{"compound": "Ta-decorated Σ13(431)/[-111] STGB in bcc-Mo", "system": "dopant on Mo site, 0.99 dopant atoms/nm²", "method": "r2SCAN + Landauer transport", "remark": "this method missed its lab check on pure metals' clean boundaries; may not be converged", "specific resistance added to the clean boundary's [fΩ m²]": 0.002, "specific resistance [fΩ m²]": 0.813, "mean electron reflection probability [%]": 49.1, "Landauer conductance per area [×10¹⁵ S/m²]": 0.6036}